{"compound": "tetragonal Ba2In", "space_group": "I4/mmm, #139", "method": "DFT (r2SCAN)", "remark": "metallic, and in good metals electrons carry most of the heat", "Pugh's ductility index (B/G)": 1.62, "longitudinal speed of sound [km/s]": 2.43, "transverse acoustic velocity [km/s]": 1.42, "Debye velocity [km/s]": 1.57, "Debye temperature T_D [K]": 128, "minimal lattice thermal conductivity (k_min) [W m⁻¹ K⁻¹]": 0.22}